Computed values

The band of the O-C stretch of CH3 bonded to O (one mode per cell) at the reacting site after the step O-H* + SiMe3(OMe) → O-SiMe2(OMe)* + CH4 on α-cristobalite SiO2(101) with 4.9 single silanols per nm² (1.6 nm² cell) was studied in r2SCAN+rVV10 (remark: such values missed their lab check in r2SCAN+rVV10; the product may have lower forms), where its ν̃_harm equals 1060 cm^-1.